Simulation summary

r2SCAN+rVV10 run on C6H10O2S in Pnma finished: CBM effective mass = 2.20 m0
r2SCAN run on RbInH4 in I4_1/a finished: CBM effective mass = 0.50 m0
r2SCAN+U run on Mn4(PO4)3 in Cc finished: CBM effective mass = 1.80 m0
r2SCAN run on LiY5S8 in I-4 finished: CBM effective mass = 0.76 m0